Calculated properties

Task: estimate the r²SCAN on r²SCAN+rVV10 geometries result for a surface Si atom (bonded to H and 3 O; 1.3 Å below the adsorbate-free surface's top heavy atom) beside reacted SiHCl3 (split into Cl3Si (on O) and H (on Si)) on dried a-SiO2 with strained, exposed Si atoms and 1.4 free OH groups per nm² (coverage 0.69 per nm²) (remark: one small patch, and a learned potential made the glass; the surface is metastable, as it has a lower form; other products may be lower).
Answer: initial-state Bader charge of Si (no core hole) 3.10 e and final-state Bader charge of Si, including the core-hole charge 3.01 e

Q: What does rev-vdW-DF2 give for SiH2OC(CH3)(CHC(CH3)(O))(a) fragmentation to acac(a) + SiH2(a) on (111)-oriented CoSi2 with a terminating layer of Si (acac: acetylacetonate) (remark: not checked against measurements)?
A: The ΔE_rxn (species adsorbed separately) is 0.34 eV.

Q: What does RPBE on r²SCAN+rVV10 geometries give for a single Al atom on free-standing graphene with a V_C monovacancy, 4% biaxial tensile strain (remark: the same calculation in r2SCAN+rVV10 missed its lab check)?
A: The E_sheet + E_free atom − E_sheet+atom at the most stable site is 6.07 eV, the transition-state energy relative to the isolated atom, for passage through the sheet is -5.94 eV, the ΔE at the most stable site, relative to an adatom on the defect-free sheet is -5.09 eV and the relative energy of the pass-through transition state (zero: adatom on pristine sheet) is -4.96 eV.

Q: What does harmonic transition-state theory on r²SCAN+rVV10//rev-vdW-DF2 give for the reaction Ti(N(CH3)2)* → Ti* + N(CH3)2* on Si/Ti-terminated Ti5Si3(0001) (remark: the same calculation in rev-vdW-DF2 missed its lab check on barriers; run without spin, with rev-vdW-DF2's change with spin added; the program warned about an electronic state)?
A: The base-10 logarithm of the forward reaction rate constant in s⁻¹ at 200 °C is 4.8, the base-10 logarithm of the forward reaction rate constant in s⁻¹ at 300 °C is 6.2, the base-10 logarithm of the forward reaction rate constant in s⁻¹ at 400 °C is 7.2 and the log₁₀(k_−1/s⁻¹), reverse step, per site with θ = 1 for each reacting adsorbate, T = 300 °C is 6.3.

Q: What does rev-vdW-DF2 give for an ordered monolayer of the carboxylic acid C9H18O2 (R-COOH → RCOO* + H*, R = octyl, H* on a surface anion) on bare monoclinic ZrO2(-111) substrate (4.51 molecules per nm², 2 per cell) (remark: not checked against measurements)?
A: The energy of reaction per attached molecule starting from the unfunctionalised substrate and the gas (negative if downhill) is -2.49 eV and the grafting energy per unit area from the vapour onto the ungrafted surface (negative = favourable) is -11.2 eV/nm².

Q: What does binary-encounter-Bethe (BEB) theory on Hartree-Fock orbitals with an ωB97M-V threshold give for gaseous B(OEt)3 (name: triethoxyborane (TEB)) (remark: not checked against measurements)?
A: The maximum total electron-impact ionization cross section is 21.7 Å² and the electron impact energy at maximum σ_ion is 84 eV.

Task: estimate the binary-encounter-Bethe (BEB) theory on Hartree-Fock orbitals with an ωB97M-V threshold result for gaseous AlMe(dmae) (name: (2-dimethylaminoethoxo)(methyl)aluminium) (remark: not checked against measurements).
Answer: Maxwell-averaged electron ionisation rate coefficient ⟨σv⟩ at Te = 2 eV 1.8e-15 m³/s, Maxwell-averaged electron ionisation rate coefficient ⟨σv⟩ at Te = 3 eV 7.6e-15 m³/s, Maxwell-averaged electron ionisation rate coefficient ⟨σv⟩ at Te = 5 eV 3.3e-14 m³/s and Maxwell-averaged electron ionisation rate coefficient ⟨σv⟩ at Te = 10 eV 1.4e-13 m³/s

Q: What does r2SCAN give for Ru on Cu's site at the extrinsic stacking fault on (111) in Cu (Fm-3m)?
A: The ruthenium Bader net charge at the nearest site to the fault plane is -0.24 e, the nearest-neighbor distance of Ru on the site nearest the fault plane is 2.552 Å, the QTAIM charge of Ru at a site remote from the fault is -0.24 e, the shortest bond length of Ru in the bulk-like region away from the fault is 2.555 Å and the ΔV_rel at a site remote from the fault plane is 3.0 Å³.

Task: estimate the LAK on r²SCAN geometries result for an O atom (bonded to 2 In, 1 Ga and 1 Zn; 2.97 Å from the defect) at an O vacancy holding two H (charge +2; as one H on metal and a hydroxyl; the missing O was bonded to 1 In and 3 Zn; nearest metals Zn at 1.8 Å, In at 2.0 Å, Zn at 2.4 Å, Zn at 2.4 Å and In at 3.6 Å) in non-crystalline In–Ga–Zn oxide with [In]:[Ga]:[Zn] = 5:1:6 (remark: such values missed their lab check; a learned potential made the glass; includes a lasting rearrangement of the glass).
Answer: ¹⁷O quadrupole coupling constant (C_Q) -1.66 MHz

Q: What does ωB97M-V//ωB97X-D3(BJ) give for gas-phase negative ion formation via e⁻ + ZrCl3(O2CH) → ZrCl2(O2CH)⁻ + Cl (remark: not checked against measurements; a ground state's spin is unsure; spin-contaminated)?
A: The thermochemical threshold Eth(0 K) is 3.55 eV.

Task: estimate the DD-r²SCAN + one-dimensional multiphonon theory with HSE06 coupling result for a nearest-neighbor Al_Zn–V_O pair in IGZO (P2/m) (with its cations ordered, on the O site with 3 In + 1 Zn neighbours at a mean 2.12 Å, net spin 0 μB at charge +3 and 1 μB at charge +2) (remark: one charge is never the lowest (negative U); the pair isn't bound at some charges; from an extrapolated curve; near or past the s-wave limit, so it only shows fast capture; such values missed their lab check badly, and real capture can be far faster).
Answer: direct MPE electron capture cross section at 300 K (initial charge +3) 1.6e-11 cm²

Q: What does RPBE give for Mg at the symmetric tilt GB in hcp Ru with boundary plane (10-11) and tilt axis [1-210] (1.52 solute atoms per nm²) (remark: the same calculation in r2SCAN missed its lab check)?
A: The lowest segregation energy E_seg,min with respect to the most stable solute site in bulk Ru (negative if bound) is -0.30 eV.

Q: What does LDA give for a rutile (001) TiO2/SnO2 SL (3 and 3 cation planes in turn, stress-free, space group Amm2, the ideal rutile cell's axes a ≤ b) (remark: the same calculation in r2SCAN+rVV10 missed its lab check; the cell is polar, so this may be a frozen ferroelectric's response; undoped rutile TiO2 comes out much too soft)?
A: The soft TO mode frequency for E ∥ a is 72 cm^-1, the soft-mode frequency ωs in the b direction is 72 cm^-1, the soft-mode wavenumber along c is 365 cm^-1, the soft-mode fraction of the ionic dielectric tensor component ε_ion,aa is 0.33, the ratio of the soft-mode dielectric strength to the ionic permittivity along b is 0.33 and the soft-mode dielectric strength normalised to the sum over all polar phonons (E ∥ c) is 0.81.

Task: estimate the ωB97M-V//ωB97X-D3(BJ) result for the gas-phase dissociative ionization e⁻ + TaF5(OMe2) → TaF5 + Me2O⁺ + 2 e⁻ (remark: not checked against measurements).
Answer: thermochemical threshold Eth(0 K) 10.88 eV

Q: What does HSE06 give for N on Al's site in wurtzite AlN (P63mc) (charge +1, spin 1/2, about Cs symmetry, nucleus: N with 3 N at 1.44 to 1.45 Å, part of the defect and with the most spin)?
A: The ¹⁴N principal hyperfine coupling constant (smallest in magnitude) is 64.1 MHz, the intermediate-magnitude principal value of the ¹⁴N hyperfine tensor is 64.2 MHz, the principal ¹⁴N hyperfine coupling constant of largest magnitude is 168 MHz and the core contribution to A_iso(¹⁴N) is -34.7 MHz.

Q: What does ωB97M-V/SMD//B3LYP-D4 give for the aqueous reaction H2O + SiCl(OSiH3)3 → HCl + Si(OH)(OSiH3)3 (undissociated molecules at 1 mol/L in pure water, no explicit solvent) (remark: checked against only a few measurements)?
A: The reaction free energy at 25 °C is -9.4 kJ mol⁻¹ and the ΔE_rxn (electronic) is 0.1 kJ mol⁻¹.